Compound; Space group; Case; Functional; Remark; Result; experiment
GaAlN2; #160; R3m ordering, 38% unlike pairs; r2SCAN; -; cell volume per atom 10.9 Å3/atom; -
WMoSe4; #59; ε_[010] = -0.5%, uniaxial; GFN1-xTB (tight binding); -; frequency of the lowest Γ-point optical mode (negative values denote imaginary frequencies) 21.25 1/cm; -
V2O5; R-3m; -; PBE0; -; calculated band-gap energy 4.08 eV; V2O5 (Pmmn): band gap = 2.17 eV (n-type, bulk oxide)
Cu2InGaO4; #164; -; WC; -; "single-crystal elastic constant C33 392.1 GPa; single-crystal elastic constant C44 16.87 GPa; Poisson's ratio (Voigt–Reuss–Hill average) 0.378; longitudinal wave speed c_L in a polycrystal 5.597 km s⁻¹; polycrystalline transverse sound velocity 2.482 km s⁻¹; Debye characteristic temperature from elastic data 359.6 K"; -
Sc2InGaO6; #146; -; PBEsol; -; cell volume per atom 11.4 Å3/atom; -
TiTa; #123; -; AM05; -; density of states N(E) averaged over approximately E_F ± 0.2 eV 1.554 states/eV per atom; -
Na2CdSn; #194; -; PET-OMat-S (machine-learned potential); without LO-TO splitting; highest phonon wavenumber at q = 0 (without LO–TO splitting) 157 1/cm; -
WAsI; #6; -4.5% isotropic strain within the (001) plane; rev-vdW-DF2; -; "density of states N(E) averaged over approximately E_F ± 0.4 eV 0.511 states/eV per atom; E_strained − E_unstrained 50.99 meV per atom; mean biaxial stress (tension positive) -8.509 GPa"; -
Li2CuAl3O6; #12; -; PBE; -; "unit-cell edge length a 11.21 Å; unit-cell parameter b 2.893 Å; c lattice constant 7.482 Å; D_calc 3.779 g/cm^3; mean nearest-neighbour distance 1.909 Å; β (conventional cell) 112.9 °"; -
Al2GaAs3; I-4m2; -; LDA; -; direction-averaged hole mass m_h (harmonic mean) 0.183 m_0; -
InScN2; #115; -; PBE; -; "direction-averaged hole mass m_h (harmonic mean) 1.157 m_0; G_H 45.00 GPa; Young's modulus E in the Hill approximation 121.0 GPa; single-crystal elastic constant C11 219.2 GPa; single-crystal elastic constant C12 65.61 GPa"; -
Sn3S4Se2; C2/m; C2/m order with 44% unlike pairs; PBE+D3(BJ); -; cell volume per atom 23.5 Å3/atom; -
FePtNi6; P4/mmm; +1% biaxial strain in the (110) plane, other dimensions held; PBEsol; -; net magnetization 0.86 Bohr magnetons per atom; -
Cu2CoCrO4; C2/m; -; r2SCAN; -; max. atomic spin moment m_s 2.890 μ_B; -
Cd3SSe2; #146; +2% isotropic strain within the (0001) plane; HSE06@PBE; -; calculated minimum direct band gap 1.482 eV; -
Mn3Ni3BiP2; #174; -; LDA; -; net magnetization 1.05 Bohr magnetons per atom; -